DFT results

According to PBE0-D3(BJ)//ωB97X-D3(BJ), the abstraction reaction RhCl3 + CH3 → RhCl2 + CH3Cl in the gas phase (remark: the same calculation in ωB97M-V missed its lab check on activation energies; a ground state's spin is unsure) has a transition-state enthalpy at 298 K (relative to the separated reactants, doublet path, step 1 of 2) of -83.8 kJ/mol.